interstitial O in amorphous In-Ga oxide (In:Ga = 2:1), mean over sites | HISS + transition-state theory with r²SCAN prefactors (remark: a learned potential made the glass; not checked against measurements; it may sooner change its charge at some sites; a lower hop is often missed) | log10 of the lowest-barrier hop's rate per second (charge -2, the spare oxide ion moves on, at 100 °C) 0.4 | log10 of the lowest-barrier hop's rate per second (charge -2, the spare oxide ion moves on, at 250 °C) 4.1 | log10 of the lowest-barrier hop's rate per second (charge -2, the spare oxide ion moves on, at 400 °C) 6.1
interstitial oxygen in low-density amorphous InGaZnO4 (5.24 g/cm³), mean over sites | DD-PBE0 + transition-state theory with r²SCAN prefactors (remark: a learned potential made the glass; not checked against measurements; it may sooner change its charge at most sites; a lower hop is often missed) | log10 of the lowest-barrier hop's rate per second (charge 0, the O-O bond passes to another pair of O, at 100 °C) -8.1 | log10 of the lowest-barrier hop's rate per second (charge 0, the O-O bond passes to another pair of O, at 250 °C) -2.0 | log10 of the lowest-barrier hop's rate per second (charge 0, the O-O bond passes to another pair of O, at 400 °C) 1.4
Cl_O in amorphous In-Ga-Zn-O (In:Ga:Zn = 2:1:1), mean over sites | HSE06 + transition-state theory with r²SCAN prefactors (remark: a learned potential made the glass; not checked against measurements; a lower hop is often missed; one hop doesn't show how mobile it is) | log10 of the lowest-barrier hop's rate per second (charge +1, Cl moves to another place, at 100 °C) -10.7 | log10 of the lowest-barrier hop's rate per second (charge +1, Cl moves to another place, at 250 °C) -4.0 | log10 of the lowest-barrier hop's rate per second (charge +1, Cl moves to another place, at 400 °C) -0.2
O-site vacancy in amorphous quaternary In–Sn–Zn–O, In:Sn:Zn = 3:1:2, mean over sites | HISS + transition-state theory with r²SCAN prefactors (remark: a learned potential made the glass; not checked against measurements; leaves out hops that are too fast for the theory, which lowers the mean) | log10 of the lowest-barrier hop's rate per second (charge +2, the vacancy moves, at 250 °C) 6.0 | log10 of the lowest-barrier hop's rate per second (charge +2, the vacancy moves, at 400 °C) 7.6
V_O containing one H in amorphous In_1Sn_1Zn_1O_x, mean over sites | HSE06 (relaxed in HSE06) + transition-state theory with r²SCAN prefactors (remark: a learned potential made the glass; not checked against measurements; in r2SCAN it would probably ionise first at some sites) | log10 of the lowest-barrier hop's rate per second (charge +1, H moves among the metals, at 100 °C) -13.8 | log10 of the lowest-barrier hop's rate per second (charge +1, H moves among the metals, at 250 °C) -6.0 | log10 of the lowest-barrier hop's rate per second (charge +1, H moves among the metals, at 400 °C) -1.7
an O vacancy in amorphous In2O3 (in cells of 150 atoms), mean over sites | DD-PBE0 + transition-state theory with r²SCAN prefactors (remark: a learned potential made the glass; not checked against measurements; leaves out hops that are too fast for the theory, which lowers the mean) | log10 of the lowest-barrier hop's rate per second (charge +2, the vacancy moves, at 100 °C) 4.0 | log10 of the lowest-barrier hop's rate per second (charge +2, the vacancy moves, at 250 °C) 6.6 | log10 of the lowest-barrier hop's rate per second (charge +2, the vacancy moves, at 400 °C) 8.0
interstitial hydrogen in amorphous gallium zinc oxide (Ga:Zn = 2:1), mean over sites | r²SCAN + transition-state theory (remark: a learned potential made the glass; not checked against measurements) | log10 of the lowest-barrier hop's rate per second (charge -1, from H on metal to a hydroxyl, at 250 °C) -0.5
V_O containing one H in amorphous In_5Ga_1Zn_6O_x, mean over sites | HSE06 (relaxed in HSE06) + transition-state theory with r²SCAN prefactors (remark: a learned potential made the glass; not checked against measurements; in r2SCAN it would probably ionise first at some sites) | log10 of the lowest-barrier hop's rate per second (charge +1, from H on metal to a hydroxyl, at 100 °C) -0.9
interstitial H2 molecule in amorphous In-Ga-Zn oxide (In:Ga:Zn = 3:2:1), mean over sites beside voids | HISS + transition-state theory with r²SCAN prefactors (remark: a learned potential made the glass; not checked against measurements) | log10 of the lowest-barrier hop's rate per second (charge 0, H2 moves to another place, at 100 °C) -0.7 | log10 of the lowest-barrier hop's rate per second (charge 0, H2 moves to another place, at 250 °C) 3.1 | log10 of the lowest-barrier hop's rate per second (charge 0, H2 moves to another place, at 400 °C) 5.2